Computed values

near-interface O vacancy in HfO2/Si(001), 1.0 Å into the amorphous HfO2 from interface 2, the lower (001) face of Si against HfO2, total charge 0, reaction: the O vacancy + H2 → 2 H on its cations by r2SCAN (remark: one path at one site in one model; the H2 is bound to the site; may include a change elsewhere in the stack; not checked against measurements) → forward reaction barrier 0.06 eV, activation energy of the reverse reaction 1.33 eV, energy of reaction (final minus initial state) -1.27 eV
baddeleyite-type hafnium oxide, point defect W_i, total spin moment of 0 μB in the +2 charge state and 1 μB in the +1 charge state by HISS (remark: this method missed its lab check) → (2+/+) charge transition level above the VBM 4.51 eV, (2+/+) charge transition level below the CBM 2.06 eV
near-interfacial V_O defect with one S atom added, a-SiO2 on a-InGaZnO4, within non-crystalline InGaZnO4, 6.4 Å from interface no. 1 by HSE06 (remark: one site in one model; one charge is only metastable; the glass itself may hold the carrier; includes a wider rearrangement of the stack; an unsure charge correction; this method missed its lab check) → +4/+3 CTL referenced to the VBM of amorphous InGaZnO4 3.27 eV
Si-H bond scission in SiH2(SiH3)-H by HF2⁻ and NH4⁺ in aqueous solution (model of silicon), reactants plus 3 explicit H2O, preformed etchant complex conc. 1 M, associative mechanism by ωB97M-V/SMD//B3LYP-D4 (remark: this method missed its lab check) → Eel(reactant complex) − Eel(separated reactants) -13.6 kJ/mol, electronic energy of TS1 (Si–F bond formation and H transfer) relative to the separated reactants 23.6 kJ/mol, electronic energy of the intermediate (IM, adduct) relative to the separated-reactant asymptote 21.1 kJ/mol, electronic energy of transition state 2, where the silicon–hydrogen bond breaks and hydrogen is transferred, relative to infinitely separated reactants 30.9 kJ/mol, electronic energy of the product complex relative to the isolated reactants -81.9 kJ/mol
amorphous indium-zinc oxide (5:1 In:Zn), In atom (bonded to 4 O; to 5 O without the defect; 2.82 Å from the defect) at an O vacancy (charge 0; the missing O was bonded to 3 In; nearest metals In at 2.3 Å, In at 2.3 Å, In at 2.4 Å, In at 2.8 Å and In at 3.2 Å) by r2SCAN (remark: not checked against measurements; a learned potential made the glass; with the core hole its sign may differ) → initial-state contribution to the In 1s binding energy shift from the average over In atoms in the defect-free film 0.69 eV, In 1s BE shift (initial state only, same atom, defective minus pristine) 0.26 eV
gaseous PH2(OEt), name: ethoxyphosphine by binary-encounter-Bethe (BEB) theory on G0W0 levels//ωB97X-D3(BJ) (remark: not checked against measurements) → rate coefficient for ionization by electron impact (Maxwell–Boltzmann distribution, k_BT_e = 2 eV) 2.5e-16 m³/s, rate coefficient for ionization by electron impact (Maxwell–Boltzmann distribution, k_BT_e = 3 eV) 2.1e-15 m³/s, rate coefficient for ionization by electron impact (Maxwell–Boltzmann distribution, k_BT_e = 5 eV) 1.5e-14 m³/s, rate coefficient for ionization by electron impact (Maxwell–Boltzmann distribution, k_BT_e = 10 eV) 7.9e-14 m³/s
NO on Ir(111) with 2.5 Me-amd nm⁻² preadsorbed, 1.61 nm² cell, Me-amd: N,N'-dimethylacetamidinate by optB88-vdW//rev-vdW-DF2 (remark: the same calculation in rev-vdW-DF2 missed its lab check on clean surfaces; the clean surface's cell may differ in width) → change in adsorption energy relative to the clean surface (positive = weaker binding) -0.28 eV
antiparallel bilayer of CdI2-type ZnBr2 on ZrS2 with its upper layer shifted 5/12 of the cell's long diagonal from AbC CbA stacking, lateral sites named A, B, C from below, anions in upper case, cations in lower case, layers strained to a common in-plane lattice, AbC AcB at 1/3 by r2SCAN+rVV10 (remark: not checked against measurements) → relative energy ΔE (reference: AbC AcB stacking) 8.12 meV per unit cell, spacing of the atomic planes bounding the van der Waals gap 3.211 Å, electrostatic potential offset between vacuum plateaus (top minus bottom) 96.3 mV
tungsten carbide (WC) (P-6m2, no. 187), Ir solute, element-rich limits at μi = μi(pure element) or where a vacancy formation energy reaches zero, other compounds neglected by optB86b-vdW on r2SCAN geometries (remark: the same calculation in r2SCAN missed its lab check; this route is in doubt) → Q (V_C mechanism, equilibrium, W-rich, from the most stable site) 10.21 eV, activation energy for C-vacancy-mediated diffusion at equilibrium under C-rich conditions, referenced to the most stable site 11.68 eV
Nb-substituted perovskite KTaO3 (1 Nb on Ta sites per 8 formula units), fully optimized at 0 GPa, space group R3m, pseudocubic axes chosen so that a ≤ b ≤ c by PBEsol on r2SCAN+rVV10 geometries (remark: not checked against measurements) → avg. Nb Born effective charge (BEC, aa component) 8.74 e, bb component of the Born effective charge tensor averaged over Nb sites 8.74 e, site-averaged BEC of Nb along c 8.74 e, avg. O Born effective charge (BEC, aa component) -3.31 e, bb component of the Born effective charge tensor averaged over O sites -3.31 e, site-averaged BEC of O along c -3.31 e
bilayer of HfSSe (S-Hf-Se from the bottom) on HfS2 in AbC BaC stacking, stacking listed bottom to top, anions in uppercase, layers strained to a common in-plane lattice constant by optB86b-vdW (remark: not checked against measurements; sensitive to the choice of valence shells) → relative energy ΔE (reference: AbC AcB stacking) -1.27 meV per unit cell, spacing of the atomic planes bounding the van der Waals gap 3.024 Å
Mg3Pt (P63cm, no. 185), relaxed using the r2SCAN functional by HSE06 + Boltzmann transport with a constant mean free path (remark: the same calculation in r2SCAN missed its lab check; may not be converged) → 1/(e·abs(mean RH)) at 295 K 12.9 ×10²² cm⁻³, carrier Hall mobility normalised to a mean free path of 1 nm at 295 K 0.350 cm²/Vs
hexagonal lanthanum oxide (P-3m1, no. 164), Hf_La-F_O pair, charge -1, spin 1/2, on the O site with 6 La at a mean 2.73 Å, about C1 symmetry, nucleus: La with 7 O at 2.32 to 2.79 Å, 6.68 Å from the atom with the most spin by DD-PBE0 on HSE06 geometries (remark: the cell is far too small for this state) → net spin within the atom's Voronoi cell 0.004 electrons
LaCl3 bulk (P63/m), etch reaction LaCl3(s) + 2 Htfac(g) → LaCl(tfac)2(g) + 2 HCl(g) (tfac = trifluoroacetylacetonate) by ωB97M-V//r2SCAN+rVV10 (remark: only r2SCAN+rVV10 has a lab check's verdict) → overall reaction energy, normalized per atom removed 2.69 eV
amorphous 10:1:1 indium-gallium-zinc oxide, O atom (neighbours In at 2.09 Å (which has 5 O), In at 2.22 Å (6 O), In at 2.24 Å (6 O), In at 2.25 Å (6 O)), sample 5, generated by quenching, no defect introduced by r2SCAN (remark: not checked against measurements; a learned potential made the glass) → initial-state contribution to the O 1s binding energy shift from the average over O atoms in the defect-free film 0.18 eV
NH2/NH-terminated β-Si3N4(0001) (6.0 NH2 nm⁻², 6.0 NH nm⁻²), band of the N-H stretch of hydrogen-bonded NH2 bonded to Hf and Si (one mode per cell) at the reacting site before the step N-H* + N-HfCl3* → (N)2HfCl2* + HCl (earlier: HfCl4 binds at N-H and loses Cl as HCl), 1.5 nm² surface cell by r2SCAN+rVV10 (remark: such values missed their lab check in r2SCAN+rVV10; rough for a hydrogen-bonded group) → anharmonicity-corrected wavenumber (Morse model) 3144 cm^-1
clean GaP(001)-(2×4) with surface heterodimers, reaction In(CH3)3(g) → In(CH3)2* + CH3* (dissociative adsorption; In(CH3)2 goes to the P atom and CH3 to the Ga atom) at the two atoms of one dimer (bare Ga and bare P), 2.36 nm² supercell by ωB97M-V//r2SCAN+rVV10 (remark: not checked against measurements) → adsorption energy before reaction (negative if bound) -0.91 eV
cubic Y2O3 (Ia-3), Mn on Y's site, on the Y site with 6 O neighbours at a mean 2.28 Å, net spin 4 μB at charge +2 and 3 μB at charge +1 by HISS (remark: the same atoms are lower as another defect; the carrier changes its orbital on the way; the host also self-traps holes; such barriers missed their lab check, and real ones can be far lower) → height of the crossing point above the initial-state minimum in the configuration coordinate diagram, hole capture at q = +1 0.10 eV, Eb (Marcus), hole capture, q = +1 0.09 eV
m-ZrO2(-111) surface, adsorbate-free, reaction Ti(OiPr)4 → Ti(OiPr)3* + OiPr* (dissociative adsorption), cell area 1.33 nm² by r2SCAN+rVV10 → vacuum-aligned highest occupied eigenvalue of the initial slab -6.88 eV, energy of the slab's lowest unoccupied state relative to the vacuum level before reaction -2.72 eV, change in the outward cell dipole on forming the adsorbed products, relative to the surface before the step 0.65 e Å
amorphous In-Ga oxide (In:Ga = 1:2), O atom (neighbours Ga at 1.95 Å (which has 5 O), Ga at 1.99 Å (6 O), In at 2.13 Å (6 O), Ga at 2.34 Å (5 O); 2.4 Å from the defect) at interstitial H (charge -1; as H on metal; nearest metals Ga at 1.7 Å, Ga at 1.9 Å, In at 3.3 Å, Ga at 3.4 Å and Ga at 3.4 Å) by LAK ΔSCF on r2SCAN geometries (remark: not checked against measurements; a learned potential made the glass; usually not the lowest form at this charge; without the cell's charged background, about 0.2 eV higher per unit of positive charge) → XPS chemical shift ΔEb of the O 1s level relative to its mean in the defect-free film -0.93 eV
Mg_Al substitutional at a three-N-backed Al dangling-bond site near a Si3N4/polar-face Al0.25Ga0.75N interface, interface 1: metal-face Al0.25Ga0.75N(0001)/Si3N4, 0.7 Å into Al0.25Ga0.75N by HSE06 (remark: one site in one model; a hybrid's energy for a metal is a doubtful reference; not checked against measurements) → passivation reaction energy (negative if exothermic) exchanging atoms with hcp Mg and fcc Al (Fermi level at mid-gap of Al0.25Ga0.75N) 0.82 eV
interstitial H in non-crystalline In-Zn oxide of metal ratio In:Zn = 1:2, 156-atom cell, configuration 6 by HSE06 (relaxed in HSE06) + transition-state theory with r2SCAN prefactors (remark: a learned potential made the glass; the activation energy is too high, to judge by measurements) → Arrhenius pre-exponential of the diffusivity as log10(D0 in cm²/s), q = +1, T = 100–400 °C -0.6
MeOH adsorbed on bare amorphous Al2O3, coverage 0.90 per nm², intact by r2SCAN+rVV10 (remark: one small patch, and a learned potential made the glass; at best metastable, as a reacted form is lower in r2SCAN+rVV10) → net charge of the adsorbed species by Bader partitioning 0.00 e, vacuum level shift upon adsorption -0.95 eV
ordered Hf0.5Zr0.5O2 (Pc, no. 7), Ta_Hf-Sc_Hf pair, polar orthorhombic phase, Hf and Zr in alternate (001) planes, charge -1, spin 1/2, about C1 symmetry, nucleus: Sc with 7 O at 2.07 to 2.39 Å, part of the defect, 3.52 Å from the atom with the most spin by DD-PBE0 on HSE06 geometries (remark: transition-metal guests' couplings missed their lab check) → Fermi contact hyperfine coupling of ⁴⁵Sc -0.65 MHz, (A∥ − a_iso)/2 for the ⁴⁵Sc nucleus 0.31 MHz
Si(111), with one OH on each top Si atom, ordered monolayer of the aminosilane C22H49NSi (O-H* + R-SiMe2(NMe2) → O-SiMe2R* + HNMe2, R = octadecyl) by rev-vdW-DF2 (remark: not checked against measurements; a small difference, which magnifies errors) → reaction energy per additional molecule as coverage goes from 2.23 to 2.61 nm⁻² (negative if favourable) -2.3 eV, reaction energy per additional molecule as coverage goes from 2.61 to 3.13 nm⁻² (negative if favourable) 0.1 eV
Ge at the Cu Σ3 (112)[1-10] symmetric tilt GB (fcc), replacing Cu at the most open boundary site, coverage of one solute atom per 0.63 nm² by r2SCAN (remark: this method missed its lab check) → solute segregation energy, referenced to a substitutional site in bulk Cu (negative values favour segregation) -0.07 eV
gaseous Se(NMe2), name: (dimethylamido)selenium by binary-encounter-Bethe (BEB) theory on Hartree-Fock orbitals with an ωB97M-V threshold (remark: this method missed its lab check) → total electron ionization (EI) cross-section maximum 11.9 Å²
interstitial Ag in organosilicate glass (SiCOH), CH3/Si = 1/3, in charge state +2, EF = (E_VBM + E_CBM)/2, averaged over the most favourable site per cell by DD-PBE0 on r2SCAN geometries (remark: not checked against measurements; the glass is a bond-switching model) → formation energy with μ_Ag set to the energy of an isolated Ag atom 2.28 eV
Si dangling bond with three N back-bonds plus an added S atom near the interface between SiO2 and Si3N4, within non-crystalline Si3N4, 6.8 Å from interface no. 1 by HSE06 (remark: one site in one model; a metastable level; the glass itself may hold the carrier; a lower structure may be missing; the passivant also bonds to other atoms; this method missed its lab check) → -1/-2 CTL referenced to the VBM of amorphous Si3N4 3.51 eV
the aqueous cleavage of the Ge-H bond of Ge(GeH3)(SiH3)2-H (a cluster model of SiGe) by water, 3 further explicit waters, in pure water, direct path with no adduct by LC-ωPBE-D3(BJ)/SMD//B3LYP-D4 (remark: this method missed its lab check; the change with temperature is unreliable; ωB97M-V's barriers for Ge and SiGe are far above those from measured etch rates) → log₁₀(k_TST/s⁻¹) per bond (pure H₂O, 80 °C) -17.5, log₁₀(k_TST/s⁻¹) per bond (pure H₂O, 160 °C) -13.2
NbP (I41md), free-standing 0.66 nm thick (112) film, 6 atomic layers, unlike faces with the top one Nb-terminated, with 3.4 Cl atoms/nm² adsorbed in an ordered layer on the top face by r2SCAN (remark: magnetic here, unlike the bulk, perhaps spuriously) → perpendicular offset Δz of Cl above the highest-lying atom of the film 1.91 Å, smallest Cl adatom–Nb nearest-neighbour separation 2.55 Å
boron carbide (B4C) (Cm, no. 8), point defect Pd_i by r2SCAN with HSE06 band edges (remark: a lower state may be missing) → 0–0 transition energy for electron capture starting from charge state +1 2.95 eV, reorganisation energy λ for electron capture by a centre of charge +1 0.24 eV, mean phonon energy Eph for capture of an electron by the +1 charge state 70 meV, lower-bound Huang-Rhys factor for capture of an electron by the defect with charge +1 3.5, classical ΔEb for nonradiative electron capture at charge +1 7.53 eV, PL FWHM (300 K, electron capture, initial charge +1) 0.33 eV